Calculations on Sr2MgGa2 (space group C2/m, No. 12) with r²SCAN yield an interband ε2 (0.5 eV) of 41, an interband ε2 (0.75 eV) of 28, an interband ε2 (1 eV) of 26, an interband ε2 (1.25 eV) of 22, an interband ε2 (1.5 eV) of 20 and an interband ε2 (2 eV) of 17.
Calculations on ScZnAlSn (space group Pmmm, No. 47) with r²SCAN yield an elastic constant (C11) of 152 GPa, an elastic constant (C12) of 39.4 GPa, an elastic constant (C13) of 52.1 GPa, an elastic constant (C22) of 139 GPa, an elastic constant (C23) of 51.5 GPa and an elastic constant (C33) of 145 GPa.
With r2SCAN+rVV10, we obtain for Ca4BiAsBr2 (space group P2/m) a mean electron effective mass of 0.42 m_e.
Calculations on Sr3BiSe4 (space group I4/mmm, No. 139) with r2SCAN+rVV10 yield a volume of 30.0 Å³/atom.